NH₂NH adsorbed on Rh(111) with a precoverage of 2.0 CH₂CHCH₂ nm⁻², A = 1.01 nm²; rev-vdW-DF2; shortest bond from adsorbate N to surface Rh: 2.08 Å; N-H bond length within the adsorbate: 1.03 Å; N-N bond length within the adsorbate: 1.45 Å